Calculated properties

Task: estimate the r2SCAN on r2SCAN+rVV10 geometries result for a surface Hf atom (bonded to 6 O, and to O of the adsorbate; 3.3 Å below the adsorbate-free surface's top heavy atom) beside intact adsorbed Co(CO)3(NO) on amorphous HfO2 with 6.7 OH per nm² (coverage 0.84 per nm²) (remark: one small patch, and a learned potential made the glass; less sure, as electrons probably drifted into a level that the hole pulls down).
Answer: Bader charge on Hf in the core-hole state, including the charge of the hole 2.76 e